DFT results

HSEsol run on intermetallic Y6In5Ga [No. 65] finished: calculated energy band gap = 0.0 eV